Computed values

* Mg2HfGeO6 (R3), R3 order with 54% unlike pairs: MACE-MPA-0 (machine-learned potential) energy measured from that of the R3 ordering with an unlike-pair fraction of 46% 25.08 meV/atom